Calculated properties

HfN2W(11-20) surface (space group P-6m2), 5.5 Å film / DFT (LDA) / N(E) within ~0.2 eV of EF 0.206 states/eV per atom